DFT results

Q: What does r²SCAN+rVV10 give for the reaction Zr-O + H2 → Zr-H + H-O of one molecule with one Zr-O bond in ZrO₂ (amorphous) (at the saddle point, for one site chosen for a low-lying TS (bond length 2.01 Å, attacked Zr neighbors: 7 O, leaving O neighbors: 2 Zr, Zr–O–Zr angle: 150°)) (remark: a learned potential made the glass; other bonds change too; the attacked bond doesn't fully break)?
A: The Bader charge on the attacked Zr atom is 2.66 e, the Bader charge on the leaving O atom is -1.24 e, the Bader charge q of the attacking H from the incoming molecule is -0.42 e and the Bader effective charge of the H atom that undergoes transfer is 0.39 e.

Task: estimate the r²SCAN+rVV10 result for isolated Ag atom on substrate-free 1H-WS₂ single layer with a through-thickness S divacancy, one S atom missing from each face at the same lateral site (at the site where it adsorbs).
Answer: Bader partial charge of silver 0.18 e, Ag magnetic moment (Hirshfeld) 0.03 μB, total spin magnetic moment 1 μB and distance of closest approach between Ag and W atoms 2.79 angstrom

Q: What does r²SCAN + harmonic transition-state theory give for a regular O atom near the interface of amorphous Al2O3 on amorphous InGaZn4O7 (6.7 Å into the amorphous InGaZn4O7 from interface 2, total charge +1, reaction: O-H → H on another O, sought towards the channel's middle) (remark: one path at one site in one model; only H's modes are counted; no tunnelling; not checked against measurements)?
A: The k_f,H/k_f,D at 125 °C is 3.1 and the k_f,H/k_f,D at 400 °C is 2.1.

Task: estimate the r2SCAN result for an O atom (bonded to 1 In, 1 Ga and 1 Zn; 3.08 Å from the defect) at an O vacancy holding two H (charge +2; as one H on metal and a hydroxyl; the missing O was bonded to 2 Ga and 1 Zn; nearest metals Ga at 1.9 Å, Ga at 2.0 Å, Zn at 2.9 Å, Ga at 3.3 Å and Ga at 3.3 Å) in non-crystalline In–Ga–Zn oxide with [In]:[Ga]:[Zn] = 1:3:2 (remark: not checked against measurements; a learned potential made the glass; without the cell's charged background, about 0.2 eV higher per unit of positive charge; with the core hole its sign may differ).
Answer: O 1s binding energy shift in the initial-state approximation, relative to the O mean in the pristine film -0.18 eV and initial-state ΔBE(O 1s) vs. the same atom without the defect -0.12 eV

Q: What does ωB97M-V//r²SCAN+rVV10 give for an inhibitor layer of (dimethylamino)trimethylsilane (bound by SiMe3(NMe2) → SiC3H9* + C2H6N*, opening a bond of the surface) on dehydrated surface of amorphous SiO₂ bearing strained, exposed Si centers and 1.4 free OH groups per square nanometer (cell footprint 1.45 nm²) (remark: r2SCAN+rVV10 missed its lab check on layers' densities and losses; one more molecule would fit; one patch of a glass that a learned potential made; the slab has a lower form)?
A: The saturated surface coverage, with filling stopped when sites run out or the energy gain per further molecule is more than 1.0 eV below that of the first is 0.7 molecules per nm².

Task: estimate the HSE06 ΔSCF result for an O atom (bonded to 1 H at 0.97 Å and 2 Si at 1.78 Å; 1.9 Å from the defect's centre; 2.8 Å into the amorphous SiO2 from the interface at the Ga face (0001) of GaN) at a Ga dangling bond (backed by three N) with added H (charge +2; 1.1 Å into the amorphous SiO2 from the interface at the Ga face (0001) of GaN) in a stack of SiO₂/GaN structure with polar interfaces (remark: atoms' shifts narrowly missed their lab check; one small model of the interface; the passivant doesn't stay bonded at the defect; a bond of the stack has broken; the defect has rebonded away from its first site).
Answer: O 1s binding energy shift with respect to the same atom without the defect 4.54 eV

Q: What does r²SCAN+rVV10 give for a single Ru adatom on Mo(110) with Ta in a quarter of its top layer (remark: not checked against measurements; the added element's arrangement is assumed)?
A: The hopping barrier along the easiest diffusion direction is 0.872 eV.

Q: What does PBEsol + Landauer transport give for the Σ13 (431)[-111] symmetric tilt grain boundary in bcc V (remark: the same calculation in r2SCAN missed its lab check)?
A: The RA product is 0.502 fΩ m², the mean reflection coefficient for electrons is 52.0 % and the Landauer conductance per unit cross-sectional area is 1.035 ×10¹⁵ S/m².

Task: estimate the HSE06 result for Gd on In's site in InAl7N8 (Cm) (an ordered alloy).
Answer: ZPL energy for electron capture by the +1 charge state 4.17 eV, Franck–Condon relaxation energy on electron trapping by the +1 charge state 0.73 eV, average phonon energy for electron capture in charge state +1 69 meV, Huang–Rhys factor (lower bound) for electron capture in the +1 charge state 10.6, classical CC-diagram barrier to nonradiative electron trapping by a defect of charge +1 4.02 eV and peak emission energy E_em for electron capture at charge +1 (if radiative) 3.44 eV

Q: What does r²SCAN+rVV10 give for HCl-covered Si(111):H (one H atop each top-layer Si atom, 0.9 adsorbed HCl per nm²) (simulation cell with a 1.15 nm² cross-section parallel to the surface) (remark: a rebuilt layer, which a real surface needn't reach)?
A: The Bader charge state (average net charge) of newly added Cl attached to 1 Si is -0.78 e and the average Cl-Si distance for added Cl with 1 bonded Si neighbors is 2.089 angstrom.

Q: What does r²SCAN on HSE06 geometries give for Nᵢ in 3C-SiC (3C polytype, charge 0, spin 1/2, about C2v symmetry, nucleus: C with 4 Si at 1.85 to 1.89 Å, 2.79 Å from the atom with the most spin, mean of 4 alike)?
A: The ∫(ρ↑ − ρ↓) dV over the atom's Voronoi cell is 0.025 electrons.

Q: What does r²SCAN+rVV10 with PBEsol's Born charges and ε∞ give for rutile TiO2 with 1 P for Ti and 1 N for O in 8 formula units (lowest arrangement found, stress-free, space group P1, the ideal rutile cell's axes a ≤ b, single domain at 0 K and fixed strain) (remark: this method missed its lab check; the cell is polar, so this may be a frozen ferroelectric's response; undoped rutile TiO2 comes out much too soft)?
A: The effective k value along b over ±1 MV/cm is 79.3, the electric-field-induced polarisation at 1 MV/cm along the stiffer of +b and −b is 6.51 μC/cm², the b-axis energy storage density (ESD) at 1 MV/cm in the stiffer sense is 3.19 J/cm³, the P_ind along b at 1 MV/cm (softer field polarity) is 7.36 μC/cm² and the stored energy density ∫E dP from 0 to 1 MV/cm along b, on the softer side of the P–E curve is 3.74 J/cm³.

Q: What does PBEsol on rescaled r²SCAN geometries give for one additional C atom incorporated in an amorphous W₂N matrix (in one cell, at the highest saddle of the easiest endless path, with nearby atoms W 1.97, W 2.05, W 2.13, W 2.13, W 2.13 Å away, without zero-point energy) (remark: not checked against measurements; for H in metallic glasses such barriers are mostly above the measured ones; a learned potential made the glass)?
A: The activation energy of permeation (per atom, from diamond) is 2.14 eV and the diffusion activation energy is 2.52 eV.

Task: estimate the r²SCAN-D4/SMD//B3LYP-D4 result for the ethylenediamine-assisted Si–O hydrolysis step in the aqueous etching of SiO₂ (modeled by the Si(OSiH₃)₂(OH)-OSiH₃ cluster) (microsolvated by 3 extra waters, 1 mol/L etchant, associative route) (remark: this method missed its lab check; the change with temperature is unreliable).
Answer: log10 k (Eyring, per bond, k in s⁻¹, 80 °C, 1 M etchant) 5.4

Task: estimate the PBEsol + SOC + a Boltzmann-Landauer line model result for a polycrystalline bcc W interconnect line with a 1 nm nonconducting liner (aspect ratio 2, 295 K, diffuse walls, grain length = line width) (remark: not checked against measurements; some of the line model's inputs missed their lab checks).
Answer: resistance per unit length for a 8 nm wide trench 4840 Ω/μm, resistance per unit length for a 10 nm wide trench 2250 Ω/μm, resistance per unit length for a 15 nm wide trench 612 Ω/μm, resistance per unit length for a 20 nm wide trench 258 Ω/μm, resistance per unit length for a 50 nm wide trench 20.9 Ω/μm and resistance per unit length for a 12 nm wide trench 1230 Ω/μm

Task: estimate the transition-state theory on r²SCAN on r²SCAN+rVV10 geometries result for one N2 molecule in H-containing amorphous SiOCN (11 at.% H, simulated as Si₄₀O₄₀N₁₈C₁₀H₁₄) (remark: not checked against measurements; the glass is a bond-switching model; for the intact gas, which may also react with the glass; uncertain by an order of magnitude or more; a real film may be far more permeable).
Answer: log10 permeability in mol/(m s Pa) at 25 °C (dilute-gas limit, median of 5 cells) -34.2, log10 permeability in mol/(m s Pa) at 200 °C (dilute-gas limit, median of 5 cells) -27.1 and log10 permeability in mol/(m s Pa) at 400 °C (dilute-gas limit, median of 5 cells) -23.4

Task: estimate the B2GP-PLYP-D3(BJ)//ωB97X-D3(BJ) result for gaseous Ta(NtBu)F (name: (tert-butylimido)fluorotantalum).
Answer: S–T gap E_triplet − E_singlet (without ZPVE) 0.29 eV

Task: estimate the optB88-vdW//rev-vdW-DF2 result for the reaction Ru(acac)2(CO)2(g) + SiCl4(g) + 9 H2(g) → RuSi(s) + 5 C2H4(g) + 2 CO(g) + 4 HCl(g) + 4 H2O(g) (acac: acetylacetonate) (remark: this method missed its lab check, putting depositions too far uphill).
Answer: ΔE_el for the reaction 5.17 eV, ΔG_rxn (200 °C, each gas at 1 bar) 1.91 eV, ΔG_rxn (300 °C, each gas at 1 bar) 1.09 eV and ΔG_rxn (400 °C, each gas at 1 bar) 0.31 eV

Q: What does ωB97M-V//ωB97X-D3(BJ) give for the gas-phase dissociative ionization e⁻ + SnH2(AsH3) → SnH2 + AsH3⁺ + 2 e⁻ (remark: not checked against measurements)?
A: The 0 K thermochemical threshold energy is 10.17 eV.

Task: estimate the RPBE ΔSCF on r²SCAN+rVV10 geometries result for a C atom (bonded to 3 H and C) of intact adsorbed HexSH on bare TiN(100) (coverage 0.86 per nm²) (remark: its lab check passed, but had no case like this; the hole is probably overscreened in this small cell).
Answer: C 1s BE (vs. E_F, one-point calibration to experiment) 286.09 eV

Q: What does rev-vdW-DF2 give for the elementary step SiH₄* + Cl* ⟶ SiH₃* + HCl* on Cl-precovered Rh(111) at 6.0 Cl per nm² (1.01 nm² of surface per periodic cell)?
A: The Si-H bond length in the transition state (breaking bond) is 2.93 angstrom, the transition-state H–Cl distance for the bond being formed is 1.31 angstrom, the magnitude of the imaginary frequency at the transition state in the rigid-slab approximation is 161 cm^-1, the transition-state net Bader charge of the adsorbate is 0.81 e and the ΔZPE‡ (forward) is -0.05 eV.

Q: What does r2SCAN give for a Ga atom (bonded to 4 O; 3.79 Å from the defect) at interstitial H (charge +1; as a hydroxyl; nearest metals Ga at 2.4 Å, Ga at 2.4 Å, In at 2.9 Å, In at 3.1 Å and Ga at 3.1 Å) in non-crystalline In–Ga–Zn oxide with [In]:[Ga]:[Zn] = 2:2:1 (remark: not checked against measurements; a learned potential made the glass; without the cell's charged background, about 0.2 eV higher per unit of positive charge; with the core hole its sign may differ)?
A: The Ga 1s binding energy shift in the initial-state approximation, relative to the Ga mean in the pristine film is 0.05 eV and the initial-state ΔBE(Ga 1s) vs. the same atom without the defect is -0.09 eV.

Q: What does PBEsol + SOC + Landauer transport give for the bcc W(110)–fcc Cu(111) heterointerface (interfacial O, Γ = 7 atoms/nm²) (bottom-to-top order, 14:18 surface-cell match, maximum strain 1.3%, 6° twist between close-packed rows of successive crystals) (remark: the same calculation in r2SCAN missed its lab check on sharp joins of pure metals; an idealized interface)?
A: The RA product is 1.90 fΩ m², the ⟨R⟩ for electrons impinging from the bottom W lead is 55.8 %, the mean electron reflectivity seen from the upper Cu is 70.3 % and the Landauer conductance per unit cross-sectional area is 0.3316 ×10¹⁵ S/m².

Task: estimate the r²SCAN ΔSCF on HSE06 geometries result for a Si atom (bonded to 3 Si at 2.33 to 2.37 Å; 2.3 Å from the defect's centre; 2.6 Å into the Si0.75Ge0.25 from the interface) at a Si vacancy (charge -2; 4.5 Å into the Si0.75Ge0.25 from the interface) in a stack of SiO₂/strained-Si₀.₇₅Ge₀.₂₅(110) (in-plane lattice constant of Si) (remark: atoms' shifts narrowly missed their lab check; one small model of the interface; the frozen core made Si's shifts 12% too large in test molecules).
Answer: Si 2p binding energy shift with respect to the same atom without the defect -1.64 eV

Q: What does ωB97M-V//ωB97X-D3(BJ) give for the gas-phase dissociation Nb(NtBu)Cl2⁻ → Nb(NtBu)Cl⁻ + Cl (remark: not checked against measurements; a ground state's spin is unsure)?
A: The E_diss at 0 K is 5.24 eV.

Q: What does r2SCAN give for the Σ3 (112) twin boundary in B20 CoSi (remark: r2SCAN probably overstates its magnetism)?
A: The largest interstitial void radius, measured to the nearest nucleus is 1.85 angstrom.

Task: estimate the PBE0-D3(BJ)//ωB97X-D3(BJ) result for the gas-phase dissociative electron attachment e⁻ + SiMe2Cl → SiMeCl + CH3⁻ (remark: not checked against measurements).
Answer: 0 K thermochemical threshold energy 2.61 eV

Q: What does DD-r²SCAN give for Gaᵢ in monoclinic Ga₂O₃ (overall spin moment 0 μB when the defect charge is +3, 1 μB when it is +2) (remark: one charge is never the lowest (negative U); the host also self-traps holes; such values missed their lab check)?
A: The emission FWHM at 0 K for hole capture in charge state +2 is 0.64 eV.

Task: estimate the rev-vdW-DF2//r²SCAN+rVV10 result for the reaction Ga* + 3 F* + HCl(g) → GaF2Cl(g) + HF(g) at the added Ga atom (originally bonded to 6 F) on GaF₃(011̄2) slab with one more GaF₃ unit (simulation cell with a 2.01 nm² cross-section parallel to the surface) (remark: r2SCAN+rVV10 missed its lab check on which materials etch).
Answer: overall reaction energy per atom removed 1.75 eV

Q: What does HSE06+rVV10 on r²SCAN+rVV10 geometries give for lone cobalt adatom on suspended monolayer 1H-MoSe₂ with a molybdenum monovacancy (remark: the same calculation in r2SCAN+rVV10 missed its lab check)?
A: The depth of the deepest binding site below the free-atom energy (positive if bound) is 6.58 eV and the most favorable site energy, adatom on the perfect sheet as reference is -5.46 eV.

Q: What does r²SCAN-D4//ωB97X-D3(BJ) give for the gas-phase dissociative ionization e⁻ + BMe(PH3) → B(PH3)⁺ + CH3 + 2 e⁻ (remark: not checked against measurements; a ground state's spin is unsure)?
A: The 0 K thermochemical threshold energy is 10.99 eV.

Task: estimate the PBEsol result for substitutional Ga on the Ir site at the 1/2⟨110⟩ edge dislocation in Ir (No. 225) (slip vector 1/2⟨110⟩ on (111), line sense along ⟨112⟩, one defect per 9.4 Å of dislocation length).
Answer: shortest interatomic distance to Ga at the core 2.55 angstrom, Löwdin atomic charge of Ga at the dislocation core -0.76 e, separation between the most favourable binding site and the centre of the dislocation core 3.4 angstrom and excess Voronoi volume of its most stable site in the clean dislocation core 8.3 %